Computed values

DFT (r2SCAN) predicts that TeO3 (P6_322) has a net spin moment of 0.0 Bohr magnetons per atom.

DFT (r2SCAN) gives MnBeK4S4 (P4_2/mmc) a volume per atom of 25 Å³ per atom.

DFT (PBE) gives Ta4LuB5 (Imma) a volume per atom of 13 Å³ per atom.

DFT (r2SCAN) gives BeCo3Hf2Si4 (P-4m2) a shear modulus of 103.8 GPa and a tensile modulus of 264 GPa.